Simulation summary

[HSE06] Ba3CaBe2N4 (space group No. 38) (remark: doubtful: the cell and its end members may not have kept one structure): mixing energy relative to Ba2BeN2 and Ca2BeN2 in the I4/mmm structure = 64.99 meV per atom